Calculated properties

crystal, method, remark, "σ(Em) for long-range migration from the deepest site, over samples, q = +1 [eV]"
interstitial H in amorphous In-Ga-Zn oxide (In:Ga:Zn = 2:3:1), DD-PBE0, "a learned potential made the glass; the activation energy is too high, to judge by measurements", 0.08
interstitial H in amorphous In-Ga oxide (In:Ga = 1:1), HSE06 (relaxed in HSE06), "a learned potential made the glass; the activation energy is too high, to judge by measurements", 0.11